Computed values

| crystal | symmetry | functional | result |
|---|---|---|---|
| TiNi2Be intermetallic | R-3m | DFT (r2SCAN) | highest magnetic moment on any atom 0.77 μ_B; net magnetization 0.00 T; Fermi-level spin polarization magnitude 0.0 %; E(lowest non-FM order) − E(FM) -7 meV per magnetic atom |
| RhF7 (rhodium fluoride) | Fmm2 | DFT (r2SCAN) | E_form -1.06 eV/atom |
| CeW2B6 (cerium tungsten boride) | Immm | DFT (r2SCAN) | magnetic moment per atom 0.00 μB per atom |
| β-manganese pyrovanadate | - | DFT (PBE) | magnetic moment per atom 0.00 μB per atom |